compound  system  method  remark  result
H-decorated N dangling bond with two Si neighbours near the interface of Si₃N₄ on the polar surfaces of GaN  2.7 Å into the amorphous Si3N4 from interface 1, the Ga face, (0001), of GaN against Si3N4  r2SCAN meta-GGA  one site in one model; a lower structure may be missing; not checked against measurements  hydrogen binding energy referenced to the isolated atom (Fermi energy at the center of the GaN bandgap, positive if favorable) 4.27 eV; H removal energy referenced to the free atom at EF = Ev + Eg of GaN (positive if bound) 3.09 eV
substitutional C on an O site with added H near the amorphous SiO₂/amorphous InGaZnO₄ interface  1.7 Å into the amorphous InGaZnO4 from interface 1  r2SCAN meta-GGA  one site in one model; includes a wider rearrangement of the stack; an unsure charge correction; the passivant doesn't stay bonded at the defect; not checked against measurements  energy gain on capture of a free H atom (positive if bound) without change of the charge state +4 1.20 eV